Compound & Space group & System & Functional & Calculated smallest direct gap [eV] & lab value \\
\hline
TiSn2Se6 & C2/m & on the lattice of ZrSn2Se6 & HSE06+D3(BJ) & 0.758 & - \\
silver aluminium sulfide (AgAlS2) & P3m1 & - & r2SCAN & 2.396 & AgAlS2 (chalcopyrite, I-42d): band gap = 3.13 eV \\
Na3GaP2O8 & C2/m & on the lattice of Na3InP2O8 & HSE06 & 5.811 & - \\
silicon carbide (SiC) & Imm2 & at 15 GPa & evGW0@r²SCAN & 2.483 & SiC (3C, F-43m) at ambient pressure: smallest direct gap = 6.0 eV (298 K) \\